Pb$_{3}$Sn$_{3}$SeS$_{5}$ (Cm, no. 8) by HSE06 (remark: doubtful: it includes the strain energy of another functional's geometry) → PbSnSe$_{2}$–PbSnS$_{2}$ mixing energy (R3m endmembers as reference) 1.051 meV/atom